With hybrid DFT (HSE06), we obtain for a near-interfacial O vacancy in the HfO₂/GaAs(001) heterostructure (Ga-terminated substrate) (0.1 Å into the GaAs from interface 1, the upper cation-terminated (001) face of GaAs against HfO2, total charge 0, reaction: the O vacancy + H2 → 2 H on its cations) (remark: one path at one site in one model; the products have a lower arrangement; not checked against measurements) a FS energy referenced to the separated reactants, neutral site and gas-phase H₂ of 0.77 eV.